First-principles data

[DFT-PBE] ordered In0.5Ga0.25Al0.25Sb0.25As0.75 (Cm, monoclinic): mean distance from Sb to its 4 nearest neighbours = 2.727 Å, mean distance from As to its 4 nearest neighbours = 2.605 Å